DFT results

Calculations on VMoP2 [P-3m1] with r2SCAN meta-GGA yield a volume of 14 Å³/atom.
Calculations on ZrPd6Ga [Amm2] with PET-OMat-S (machine-learned potential) yield a volume of 16 Å³/atom.